Q: What does r2SCAN meta-GGA give for a Ga atom (neighbours O at 1.81, 1.82 and 1.87 Å; H at 1.67 Å; nearest metal Ga at 3.01 Å; 1.67 Å from the defect) at interstitial H (charge -1; as H on metal; nearest metals Ga at 1.7 Å, In at 1.8 Å, Ga at 2.7 Å, In at 3.1 Å and Ga at 3.3 Å) in amorphous oxide of In and Ga in the atomic ratio 1:1 (remark: not checked against measurements; a learned potential made the glass; usually not the lowest form at this charge; includes a lasting rearrangement of the glass; without the cell's charged background, about 0.2 eV higher per unit of positive charge; with the core hole its sign may differ)?
A: The ΔE_B(Ga 1s, initial state) with respect to the pristine-film Ga average is 0.14 eV and the initial-state Ga 1s core-level shift (CLS) from the same atom's binding energy in the pristine structure is 0.57 eV.

Task: estimate the r2SCAN meta-GGA result for a Ga atom (bonded to 4 O; 3.50 Å from the defect) at an O vacancy with one H 3.0 Å away (charge -1; as H on metal; the missing O was bonded to 3 Ga; the metals nearest to the vacant site are Ga at 1.0 Å, Ga at 1.8 Å, Ga at 2.5 Å, Ga at 3.0 Å and Ga at 3.2 Å) in amorphous Ga2O3 (remark: not checked against measurements; a learned potential made the glass; metals trap two of the electrons; includes a lasting rearrangement of the glass; without the cell's charged background, about 0.2 eV higher per unit of positive charge; with the core hole its sign may differ).
Answer: ΔE_B(Ga 1s, initial state) with respect to the pristine-film Ga average -0.42 eV and initial-state Ga 1s core-level shift (CLS) from the same atom's binding energy in the pristine structure -0.10 eV

Q: What does r2SCAN meta-GGA give for a Ga atom (bonded to 4 O; 3.42 Å from the defect) at an O vacancy (charge 0; the missing O was bonded to 2 Ga and 1 Zn; nearest metals Ga at 1.6 Å, Ga at 1.7 Å, Zn at 2.7 Å, Ga at 3.4 Å and Zn at 3.5 Å) in amorphous In-Ga-Zn oxide (In:Ga:Zn = 2:3:1) (remark: not checked against measurements; a learned potential made the glass; with the core hole its sign may differ)?
A: The ΔE_B(Ga 1s, initial state) with respect to the pristine-film Ga average is 0.19 eV and the initial-state Ga 1s core-level shift (CLS) from the same atom's binding energy in the pristine structure is -0.11 eV.

Task: estimate the r2SCAN meta-GGA result for a Ga atom (bonded to 4 O; 3.54 Å from the defect) at interstitial H (charge -1; as a hydroxyl; nearest metals Zn at 2.4 Å, Ga at 2.4 Å, Ga at 2.4 Å, Zn at 2.5 Å and Ga at 2.6 Å) in amorphous oxide of Ga and Zn in the atomic ratio 2:1 (remark: not checked against measurements; a learned potential made the glass; metals trap two of the electrons; includes a lasting rearrangement of the glass; without the cell's charged background, about 0.2 eV higher per unit of positive charge; with the core hole its sign may differ).
Answer: ΔE_B(Ga 1s, initial state) with respect to the pristine-film Ga average 0.26 eV and initial-state Ga 1s core-level shift (CLS) from the same atom's binding energy in the pristine structure 0.18 eV

Q: What does r2SCAN meta-GGA give for a Ga atom (bonded to 5 O; 3.86 Å from the defect) at an O vacancy (charge +2; the missing O was bonded to 2 Ga and 1 Zn; nearest metals Zn at 1.8 Å, Ga at 2.0 Å, Ga at 2.4 Å, Ga at 3.0 Å and Zn at 3.2 Å) in amorphous oxide of Ga and Zn in the atomic ratio 1:1 (remark: not checked against measurements; a learned potential made the glass; without the cell's charged background, about 0.2 eV higher per unit of positive charge; with the core hole its sign may differ)?
A: The ΔE_B(Ga 1s, initial state) with respect to the pristine-film Ga average is 0.04 eV and the initial-state Ga 1s core-level shift (CLS) from the same atom's binding energy in the pristine structure is -0.12 eV.

Q: What does r2SCAN meta-GGA give for a Ga atom (bonded to 4 O; 2.94 Å from the defect) at an O vacancy holding one H (charge -1; as H on metal; the missing O was bonded to 1 In, 1 Ga and 1 Zn; nearest metals Zn at 1.7 Å, In at 1.9 Å, Ga at 2.3 Å, Ga at 2.6 Å and Ga at 3.1 Å) in amorphous InGaZnO4 (remark: not checked against measurements; a learned potential made the glass; it may ionize in a larger cell; metals trap two of the electrons, and in HSE06 such forms are almost never as stable as charge +1; without the cell's charged background, about 0.2 eV higher per unit of positive charge; with the core hole its sign may differ)?
A: The ΔE_B(Ga 1s, initial state) with respect to the pristine-film Ga average is -0.01 eV and the initial-state Ga 1s core-level shift (CLS) from the same atom's binding energy in the pristine structure is 0.13 eV.

Task: estimate the r2SCAN meta-GGA result for a Ga atom (bonded to 4 O; 2.86 Å from the defect) at an O vacancy holding one H (charge -1; as H on metal; the missing O was bonded to 2 Ga and 1 Zn; nearest metals Ga at 1.6 Å, Zn at 2.0 Å, Ga at 2.9 Å, Zn at 3.0 Å and Zn at 3.3 Å) in amorphous oxide of Ga and Zn in the atomic ratio 1:5 (remark: not checked against measurements; a learned potential made the glass; metals trap two of the electrons, and in HSE06 such forms are almost never as stable as charge +1; without the cell's charged background, about 0.2 eV higher per unit of positive charge; with the core hole its sign may differ).
Answer: ΔE_B(Ga 1s, initial state) with respect to the pristine-film Ga average -0.09 eV and initial-state Ga 1s core-level shift (CLS) from the same atom's binding energy in the pristine structure -0.11 eV

Q: What does r2SCAN meta-GGA give for a Ga atom (bonded to 4 O; 3.69 Å from the defect) at interstitial H (charge -1; as H on metal; nearest metals Ga at 1.6 Å, Zn at 1.8 Å, Ga at 3.1 Å, In at 3.2 Å and Ga at 3.3 Å) in amorphous indium gallium zinc oxide with an atomic ratio of In:Ga:Zn = 1:3:2 (remark: not checked against measurements; a learned potential made the glass; usually not the lowest form at this charge; without the cell's charged background, about 0.2 eV higher per unit of positive charge; with the core hole its sign may differ)?
A: The ΔE_B(Ga 1s, initial state) with respect to the pristine-film Ga average is -0.13 eV and the initial-state Ga 1s core-level shift (CLS) from the same atom's binding energy in the pristine structure is -0.10 eV.

Q: What does r2SCAN meta-GGA give for a Ga atom (neighbours O at 1.83, 1.91 and 2.02 Å; H at 1.55 Å; nearest metal Ga at 2.92 Å; 1.55 Å from the defect) at an O vacancy holding two H (charge 0; as two H on metals; the missing O was bonded to 3 Ga; nearest metals Ga at 1.9 Å, Ga at 2.3 Å, Ga at 2.7 Å, Ga at 3.0 Å and Ga at 3.3 Å) in amorphous oxide of In and Ga in the atomic ratio 1:2 (remark: not checked against measurements; a learned potential made the glass; includes a lasting rearrangement of the glass; with the core hole its sign may differ)?
A: The ΔE_B(Ga 1s, initial state) with respect to the pristine-film Ga average is -0.06 eV and the initial-state Ga 1s core-level shift (CLS) from the same atom's binding energy in the pristine structure is -0.26 eV.

Task: estimate the r2SCAN meta-GGA result for a Ga atom (bonded to 4 O; 3.23 Å from the defect) at an O vacancy (charge +2; the missing O was bonded to 1 In and 2 Ga; nearest metals Ga at 2.6 Å, In at 2.6 Å, Ga at 2.8 Å, Ga at 3.0 Å and Ga at 3.2 Å) in amorphous In-Ga-Zn oxide (In:Ga:Zn = 1:4:1) (remark: not checked against measurements; a learned potential made the glass; without the cell's charged background, about 0.2 eV higher per unit of positive charge; with the core hole its sign may differ).
Answer: ΔE_B(Ga 1s, initial state) with respect to the pristine-film Ga average 0.26 eV and initial-state Ga 1s core-level shift (CLS) from the same atom's binding energy in the pristine structure 0.20 eV

Task: estimate the r2SCAN meta-GGA result for a Ga atom (bonded to 4 O; 3.88 Å from the defect) at interstitial H (charge -1; as a hydroxyl; nearest metals Ga at 2.3 Å, Zn at 2.4 Å, Ga at 2.6 Å, Ga at 3.1 Å and Zn at 3.2 Å) in amorphous Ga-Zn oxide (Ga:Zn = 5:1) (remark: not checked against measurements; a learned potential made the glass; metals trap two of the electrons; without the cell's charged background, about 0.2 eV higher per unit of positive charge; with the core hole its sign may differ).
Answer: ΔE_B(Ga 1s, initial state) with respect to the pristine-film Ga average 0.17 eV and initial-state Ga 1s core-level shift (CLS) from the same atom's binding energy in the pristine structure 0.12 eV

Task: estimate the r2SCAN meta-GGA result for a Ga atom (bonded to 5 O; to 4 O without the defect; 3.79 Å from the defect) at an O vacancy (charge +2; the missing O was bonded to 3 Ga; nearest metals Ga at 1.9 Å, Ga at 1.9 Å, Ga at 2.0 Å, Ga at 3.5 Å and Ga at 3.6 Å) in amorphous oxide of In and Ga in the atomic ratio 1:5 (remark: not checked against measurements; a learned potential made the glass; without the cell's charged background, about 0.2 eV higher per unit of positive charge; with the core hole its sign may differ).
Answer: ΔE_B(Ga 1s, initial state) with respect to the pristine-film Ga average 0.06 eV and initial-state Ga 1s core-level shift (CLS) from the same atom's binding energy in the pristine structure -0.14 eV

Q: What does r2SCAN meta-GGA give for a Ga atom (bonded to 4 O; 2.60 Å from the defect) at interstitial H (charge -1; as a hydroxyl; nearest metals In at 2.5 Å, Ga at 2.6 Å, In at 2.6 Å, In at 2.7 Å and In at 3.3 Å) in amorphous In-Ga oxide (In:Ga = 2:1) (remark: not checked against measurements; a learned potential made the glass; metals trap two of the electrons, and in HSE06 such forms are almost never as stable as charge +1; without the cell's charged background, about 0.2 eV higher per unit of positive charge; with the core hole its sign may differ)?
A: The ΔE_B(Ga 1s, initial state) with respect to the pristine-film Ga average is -0.07 eV and the initial-state Ga 1s core-level shift (CLS) from the same atom's binding energy in the pristine structure is -0.13 eV.